## isolated W adatom on W(110) with in-surface Cu at a concentration of 1/4 ML
r²SCAN+rVV10 results
remark: this method missed its lab check on metal adatoms; the added element's arrangement is assumed
adatom binding energy relative to the free atom (negative = bound): -6.848 eV